DFT results

compound & system & functional & remark & result \\
\hline
hydroxylated m-HfO2(-111) with terminal and bridging OH coverages of 2.3 and 2.3 nm⁻² & surface Hf atom (bonded to 6 O, and to O of the adsorbate; 1.8 Å below the adsorbate-free surface's top heavy atom; one of 2 alike) beside reacted hexafluoroacetylacetone (enol) (split into C5HF6O2 (on Hf) and H (on O)), at a coverage of 0.76/nm² & PBEsol ΔSCF on r2SCAN+rVV10 geometries & its lab check passed, but had no case like this; other products may be lower; less sure for a transition metal in a compound & Hf 4f7/2 binding energy shift relative to the substrate peak 0.14 eV \\
Mo(110)-(2×1) with 0.5 ML of O in threefold hollow sites & Hf atom (in Cl3Hf; bonded to 3 Cl, and to 2 O and Mo of the surface) of the adsorbed product of the step HfCl4 → HfCl3* + Cl*, at a coverage of 0.89/nm² & r2SCAN ΔSCF on r2SCAN+rVV10 geometries & not checked against measurements; the product may have lower forms; less sure for a transition metal in a compound & Hf 4f7/2 BE shift from Hf with 4 bonded Cl neighbors in HfCl4 vapor (WF of the adsorbate-free surface added) -2.86 eV; initial-state (IS) shift of the Hf 4f7/2 core-electron binding energy from that of Hf attached to 4 Cl in gaseous HfCl4, corrected by adding the adsorbate-free surface's work function -0.34 eV; screening contribution to the Hf 4f7/2 binding energy shift with respect to Hf bound to 4 Cl in gaseous HfCl4, with the work function of the adsorbate-free surface added -2.52 eV \\
(101) surface of α-cristobalite SiO2 with a single-silanol density of 4.9 nm⁻² & Hf atom (in C6H15HfO3; bonded to 3 O, and to 2 O of the surface) of the adsorbed product of the step O-Hf(OiPr)3* + H2O → O-Hf(OH)(OiPr)2* + iPrOH (earlier: Hf(OiPr)4 monomer binds at O-H and loses OiPr as iPrOH), at a coverage of 0.61/nm² & HSE06 ΔSCF on r2SCAN+rVV10 geometries & not checked against measurements; the product may have lower forms; less sure for a transition metal in a compound & core-level Hf 4f7/2 binding-energy shift (relative to Hf bonded to 4 O in gaseous Hf(OiPr)4) 1.04 eV \\
pristine β-Si3N4(0001) & Hf atom (in Cl3Hf; bonded to 3 Cl, and to 3 N of the surface) of the adsorbed product of the step HfCl4 → HfCl3* + Cl*, at a coverage of 0.67/nm² & HSE06 ΔSCF on r2SCAN+rVV10 geometries & not checked against measurements; the surface is metastable, as it has a lower form; the product may have lower forms; less sure, as electrons probably drifted into a level that the hole pulls down; less sure for a transition metal in a compound & Hf 4f7/2 binding energy shift relative to Hf bonded to 4 Cl in gas-phase HfCl4 -1.37 eV \\
clean m-ZrO2(-111) & Hf atom (bonded to 4 N, and to 2 O of the surface) of intact adsorbed Hf(NEtMe)4, at a coverage of 0.75/nm² & PBEsol ΔSCF on r2SCAN+rVV10 geometries & not checked against measurements; less sure for a transition metal in a compound & ΔBE(Hf 4f7/2) vs. Hf bonded to 4 N in Hf(NEtMe)4(g) 0.32 eV \\
Si0.5Ge0.5(100) with all dimers as OH–Si–Ge–H, alternating in orientation along the row & Hf atom (in C6H18HfN3; bonded to 3 N, and to O of the surface) of the adsorbed product of the step O-H* + Hf(NMe2)4 → O-Hf(NMe2)3* + HNMe2, at a coverage of 0.82/nm² & r2SCAN ΔSCF on r2SCAN+rVV10 geometries & not checked against measurements; one random arrangement of the alloy; the product may have lower forms; less sure for a transition metal in a compound & Hf 4f7/2 CLS (reference: Hf bonded to 4 N in gas-phase TDMAHf) -0.45 eV; initial-state part of the Hf 4f7/2 shift (relative to Hf bonded to 4 N in gaseous Hf(NMe2)4) 0.53 eV; final-state (screening) part of the Hf 4f7/2 shift (relative to Hf bonded to 4 N in gaseous Hf(NMe2)4) -0.98 eV \\